DFT results

Formula; Space group; System; Functional; Remark; Result; measured
NbMoS3Se; P3m1; -; LDA; -; N(E) within ~0.2 eV of E_F 0.511 states/eV per atom; -
MoWSi2C4; P3m1, No. 156; -; LDA; -; N(E) within ~0.2 eV of E_F 0.391 states/eV per atom; -
Ti3Se2S4; C2/m; -; r²SCAN; doubtful: it includes the strain energy of another functional's geometry; E_form -1.4 eV per atom; -
MoPt2; Fd-3m; -; MS2; -; E_form 0.1 eV per atom; -
Ga5N4P; R3m, No. 160; -; HSE06; -; calculated band-gap energy 0.0 eV; -
Heusler Co2MnGe; -; +0.8% strain applied along the [111] axis; r²SCAN; without LO-TO splitting; ω_max(Γ) 283 cm^-1; -
GaZn2Pt; P63/mmc, No. 194; -; PET-OMat-S (machine-learned potential); -; "single-crystal elastic constant C44 28.41 GPa; Poisson's ratio ν_H in the Hill approximation 0.349; longitudinal wave velocity of the polycrystalline aggregate 4.018 km s⁻¹; transverse sound velocity v_t of the polycrystalline aggregate 1.933 km s⁻¹; Debye temperature derived from elastic moduli 255.6 K"; -
hcp Cd; -; at a pressure of 6 GPa; PBEsol; doubtful: the k-mesh, or the interpolation on it, may be too coarse; "product of resistivity and electron mean free path in the ab plane 12.12 10⁻¹⁶ Ω m²; ρ_0λ along c 7.520 10⁻¹⁶ Ω m²"; -
Be4RbAs3; P4/mmm, No. 123; -; PET-MAD-S 1.6 (machine-learned potential); -; "G_VRH 38.54 GPa; modulus of elasticity (Hill average) 92.23 GPa; single-crystal elastic constant C11 140.1 GPa; single-crystal elastic constant C12 5.16 GPa; single-crystal elastic constant C13 21.32 GPa; single-crystal elastic constant C33 86.22 GPa"; -
Sr3Al2O6; I4/mmm; +0.8% biaxial strain in the (001) plane; B3PW91; -; calculated band-gap energy 3.9 eV; unstrained Sr3Al2O6 (Pa-3): band gap = 6.3 eV
AlScO3; Pmn21, No. 31; -; PBEsol; -; "lowest zone-centre optic mode frequency (negative when imaginary) -69.44 cm^-1; mean clamped-ion dielectric constant 2.853; n_avg (long-wavelength limit, mean over directions) 1.689"; -
PdCu4Sb; F-43m; -; r²SCAN; -; mean atomic volume 14 Å³/atom; -